a free-standing (-111) film of 6 cation layers cut from monoclinic (P21/c) ZrO2, bare, doped with 1 Al for Zr and 1 F for O per 44 Å² cell, dopants in the middle layers | r2SCAN+rVV10 (remark: not checked against measurements) | mean effective coordination number of Al 5.9 | mean bond length of Al 1.942 Å | mean Bader charge of Al 2.53 e | mean number of cations bound to F 3 | mean bond length of F 2.150 Å | mean Bader charge of F -0.85 e